Computed values

## Os2Se5 [C2/m]
r2SCAN results
lowest optical phonon at the zone centre (negative if imaginary): 38.03 cm⁻¹

## ordered Mg0.5Cd0.25Zn0.25Te [I-42m]
HSE06 results
lowest optical phonon at the zone centre (negative if imaginary): 50.71 cm⁻¹